At the r²SCAN level, an O atom (bonded to 1 In, 1 Ga and 2 Zn at 1.87 to 2.29 Å) in low-density amorphous structure of InGaZnO4 at 5.53 grams per cubic centimetre (undefected host, quenched structure no. 6) (remark: such values missed their lab check; a learned potential made the glass) shows a NQCC C_Q for ¹⁷O of 1.49 MHz and an EFG asymmetry parameter η of 0.47.